Ba₂NaO₆I (space group Fm3̄m, No. 225) was studied in WC, where its mean atomic volume equals 14.7 Å³/atom.
Sn₂Ag₆Ca (space group P4/mmm, No. 123) was studied in DFT-LDA, where its E_form equals -0.16 eV atom⁻¹.
Within AM05+SOC, Fe₃Si₂ (space group R3̄m, No. 166) (biaxial ε∥ = -2.25%, (0001) plane) is found to have a density of states N(E) averaged over approximately EF ± 0.2 eV of 0.719 states/eV per atom, a maximum site-projected spin moment of 1.560 μ_B and a magnitude of the largest atomic orbital magnetic moment of 0.046 μ_B.
Sn₂VTaSe₈ (space group P1̄, No. 2) was studied in HISS, where its calculated Eg equals 0.00 eV.
Within rev-vdW-DF2, AsS (space group C2/c) (at 1.5 GPa) is found to have an orientationally averaged effective hole mass (harmonic average) of 0.622 m_e.
Within DFT (PBEsol), Al₃Cu₂CoTiScLi (space group Pm, No. 6) is found to have a mean atomic volume of 14.3 Å³/atom.
InNiPtMg (space group F4̄3m, No. 216) (at 8 GPa) was studied in HSEsol, where its calculated Eg equals 0.00 eV.
Within SevenNet-l3i5 (machine-learned potential), GaInRu₄Fe₂ (space group P4/mmm, No. 123) (remark: without LO-TO splitting) is found to have a highest optical phonon frequency at Γ of 232 cm-1.
Within PBEsol+DMFT, NbWTaC₃ (space group P3m1, No. 156) is found to have a maximum dynamically screened moment of a d shell in the paramagnetic state of 0.000 μ_B, a largest instantaneous d-shell magnetic moment of 1.655 μ_B and an effective mass enhancement of 1.022.
Within DFT-LDA, alpha-lithium iodate (uniaxially strained by +2% along [0001]) is found to have an orientationally averaged effective hole mass (harmonic average) of 6.098 m_e, an E_strain of 0.940 meV atom⁻¹ and a uniaxial stress (tension positive) of 1.247 GPa.
Cu₄Ti₃SiGe (space group P6̄, No. 174) was studied in PET-OMAD-S (machine-learned potential), where its elastic constant C44 equals 93.36 GPa, its Hill-averaged Poisson ratio equals 0.285, its vL (polycrystal) equals 5.942 km/s, its shear sound speed (polycrystalline) equals 3.258 km/s and its Debye temperature ΘD from the average sound velocity equals 453.8 K.
Within r2SCAN meta-GGA, Lu3PdNi2 (space group P4/mmm) (+2% biaxial strain in the (100) plane, other dimensions held) is found to have a mean distance to the closest neighbouring atom of 2.898 Å, a minimum first-shell coordination distance d_min of Lu of 2.879 Å and a distance from lutetium to the furthest atom in its first coordination sphere of 3.612 Å.
Ga₂CdSiO₆ (space group R3, No. 146) was studied in HSE06 hybrid DFT, where its calculated Eg (direct) equals 4.037 eV.
CuCoNb₂ (space group I4/mmm, No. 139) was studied in r2SCAN+rVV10, where its E_form equals 0.09 eV atom⁻¹.
Bi₂ZrNb₃P₂ (space group P3m1, No. 156) was studied in DFT-LDA, where its density of states N(E) averaged over approximately EF ± 0.2 eV equals 0.601 states/eV per atom.
gamma-copper(I) iodide (space group F4̄3m, No. 216) was studied in GFN1-xTB (tight binding), where its G_VRH equals 16.99 GPa, its isotropic Young's modulus in the Voigt–Reuss–Hill (VRH) scheme equals 46.06 GPa, its elastic constant C11 equals 66.54 GPa, its elastic constant C12 equals 46.50 GPa and its elastic constant C44 equals 24.20 GPa. Experiment gives CuI (F-43m) a C11 of 45.1 GPa (sphalerite), a C12 of 30.7 GPa (sphalerite) and a C44 of 18.2 GPa (sphalerite).